* Ge channel with a P₀.₉B₀.₁O₂.₄ dielectric: DFT-r2SCAN (remark: a learned potential made the glass; this method failed its lab check) insulator density 1.824 g/cm³, insulator's optical permittivity 1.927
* 4H-SiC channel with a Lu₀.₈Si₀.₂O₁.₆ dielectric: DFT-r2SCAN (remark: a learned potential made the glass) insulator density 7.930 g/cm³, insulator's optical permittivity 3.351
* GaN channel with an Al₀.₅Si₀.₅O₁.₂₇N₀.₃₂ dielectric: DFT-r2SCAN (remark: a learned potential made the glass) insulator density 2.522 g/cm³, insulator's optical permittivity 2.599
* amorphous Hf0.7Mg0.3O1.7 on monolayer WSe2: DFT-r2SCAN (remark: a learned potential made the glass; this method failed its lab check) insulator density 8.001 g/cm³, insulator's optical permittivity 3.912
* single-layer WS₂ channel with a TaN₀.₆₅O₁.₅₂ dielectric: DFT-r2SCAN (remark: a learned potential made the glass; this method failed its lab check) insulator density 7.720 g/cm³, insulator's optical permittivity 5.346
* amorphous Dy2Mg2O5 on GaN: DFT-r2SCAN (remark: a learned potential made the glass) insulator density 6.246 g/cm³, insulator's optical permittivity 3.483
* amorphous Sc0.6B0.4O1.5 on 4H-SiC: DFT-r2SCAN (remark: a learned potential made the glass) insulator density 2.777 g/cm³, insulator's optical permittivity 3.118
* GaN channel with a Hf₀.₈Mg₀.₂O₁.₁N₀.₄₇ dielectric: DFT-r2SCAN (remark: a learned potential made the glass) insulator density 8.526 g/cm³, insulator's optical permittivity 4.753
* Ge₇Sn channel with a HfMgO₃ dielectric: DFT-r2SCAN (remark: a learned potential made the glass; this method failed its lab check) insulator density 6.857 g/cm³, insulator's optical permittivity 3.622
* Si channel with an Al₂Mg₂O₅ dielectric: DFT-r2SCAN (remark: a learned potential made the glass; this method failed its lab check) insulator density 2.834 g/cm³, insulator's optical permittivity 2.681
* AlGaAs₂ channel with a Sc₂Ti₂O₇ dielectric: DFT-r2SCAN (remark: a learned potential made the glass; this method failed its lab check) insulator density 3.441 g/cm³, insulator's optical permittivity 4.305
* single-layer MoS₂ channel with a Hf₀.₇Ga₀.₃O₁.₈₅ dielectric: DFT-r2SCAN (remark: a learned potential made the glass; this method failed its lab check) insulator density 7.637 g/cm³, insulator's optical permittivity 3.803
* single-layer MoS₂ channel with an Y₀.₆Ti₀.₄O₁.₇ dielectric: DFT-r2SCAN (remark: a learned potential made the glass; this method failed its lab check) insulator density 4.413 g/cm³, insulator's optical permittivity 4.083
* Ga₂AsSb channel with a SiN₀.₅₂O₁.₂₂ dielectric: DFT-r2SCAN (remark: a learned potential made the glass; this method failed its lab check) insulator density 2.412 g/cm³, insulator's optical permittivity 2.592
* 4H-SiC channel with a Be₀.₇Hf₀.₃O₁.₃ dielectric: DFT-r2SCAN (remark: a learned potential made the glass) insulator density 5.580 g/cm³, insulator's optical permittivity 3.294
* GaN channel with a Tm₀.₉Ga₀.₁O₁.₅ dielectric: DFT-r2SCAN (remark: a learned potential made the glass) insulator density 8.607 g/cm³, insulator's optical permittivity 3.689
* Si channel with an Y₀.₈Pr₀.₂O₁.₅ dielectric: DFT-r2SCAN (remark: a learned potential made the glass; this method failed its lab check) insulator density 5.183 g/cm³, insulator's optical permittivity 3.825
* Si₃Ge channel with a Hf₀.₈Al₀.₂O₁.₉ dielectric: DFT-r2SCAN (remark: a learned potential made the glass; this method failed its lab check) insulator density 7.823 g/cm³, insulator's optical permittivity 3.777
* single-layer WSe₂ channel with a Ga₂Ge₂O₇ dielectric: DFT-r2SCAN (remark: a learned potential made the glass; this method failed its lab check) insulator density 4.064 g/cm³, insulator's optical permittivity 2.834
* single-layer MoS₂ channel with a Tm₂O₃ dielectric: DFT-r2SCAN (remark: a learned potential made the glass; this method failed its lab check) insulator density 8.942 g/cm³, insulator's optical permittivity 3.737
* amorphous Er0.9Si0.1O1.13N0.28 on GaN: DFT-r2SCAN (remark: a learned potential made the glass) insulator density 8.412 g/cm³, insulator's optical permittivity 4.172
* Si channel with a Ga₀.₈Hf₀.₂O₁.₃₇N₀.₁₅ dielectric: DFT-r2SCAN (remark: a learned potential made the glass; this method failed its lab check) insulator density 5.940 g/cm³, insulator's optical permittivity 3.749
* amorphous Si0.7Al0.3O1.35N0.34 on GaN: DFT-r2SCAN (remark: a learned potential made the glass) insulator density 2.465 g/cm³, insulator's optical permittivity 2.528
* single-layer WSe₂ channel with a Nd₂Ti₂O₇ dielectric: DFT-r2SCAN (remark: a learned potential made the glass; this method failed its lab check) insulator density 5.272 g/cm³, insulator's optical permittivity 4.298
* GaAs channel with a Be₀.₈Y₀.₂O₁.₁ dielectric: DFT-r2SCAN (remark: a learned potential made the glass; this method failed its lab check) insulator density 3.350 g/cm³, insulator's optical permittivity 3.022
* Ge₇Sn channel with a Ga₀.₉Hf₀.₁O₁.₅₅ dielectric: DFT-r2SCAN (remark: a learned potential made the glass; this method failed its lab check) insulator density 5.548 g/cm³, insulator's optical permittivity 3.504
* amorphous BeHfO3 on GaN: DFT-r2SCAN (remark: a learned potential made the glass) insulator density 7.036 g/cm³, insulator's optical permittivity 3.651
* amorphous Zr0.8Ho0.2O1.9 on 4H-SiC: DFT-r2SCAN (remark: a learned potential made the glass) insulator density 5.993 g/cm³, insulator's optical permittivity 4.384
* 4H-SiC channel with a BeSiO₃ dielectric: DFT-r2SCAN (remark: a learned potential made the glass) insulator density 2.253 g/cm³, insulator's optical permittivity 2.289
* Si₃Ge channel with a Si₀.₉Ti₀.₁O₁.₇₁N₀.₁₉ dielectric: DFT-r2SCAN (remark: a learned potential made the glass; this method failed its lab check) insulator density 2.327 g/cm³, insulator's optical permittivity 2.421
* single-layer WS₂ channel with a Hf₀.₄Si₀.₆O₂ dielectric: DFT-r2SCAN (remark: a learned potential made the glass; this method failed its lab check) insulator density 4.301 g/cm³, insulator's optical permittivity 2.578
* 4H-SiC channel with a SiSnO₄ dielectric: DFT-r2SCAN (remark: a learned potential made the glass) insulator density 3.737 g/cm³, insulator's optical permittivity 2.690